DFT results

- monoclinic ZnGaInO$_4$ (space group P2/m), vacancy-N pair (v$_\text{O}$–N$_\text{O}$), ordered rows of gallium and zinc, defect charge +1, at the oxygen position 1.88 to 2.15 Å from 2 Ga and 1.97 Å from 2 Zn: r2SCAN meta-GGA mean Bader charge on 2 Ga atoms at 1.7 Å from the defect centre 1.77 e, mean Bader charge on 2 O atoms at 2.6 Å from the defect centre -1.29 e, net atomic charge from Bader analysis for one O atom 2.8 Å from the center of the defect -1.31 e, net atomic charge from Bader analysis for one O atom 2.9 Å from the center of the defect -1.31 e, mean Bader charge on 2 Zn atoms at 2.9 Å from the defect centre 1.28 e, mean Bader charge on 2 Zn atoms at 3.0 Å from the defect centre 1.27 e
- amorphous SiO$_2$ with 4.1 OH/nm², (1,3-cyclohexadiene)(p-cymene)ruthenium adsorbed on a full inhibitor layer of (dimethylamino)trimethylsilane (bound by SiMe3(NMe2) + H* → SiC3H9* + C2H7N; 2.8 per nm²), surface cell area 1.45 nm²: optB88-vdW//r2SCAN+rVV10 (remark: not checked against measurements; one patch of a glass that a learned potential made; the slab has a lower form) adsorption energy of the intact molecule, negative when bound -0.99 eV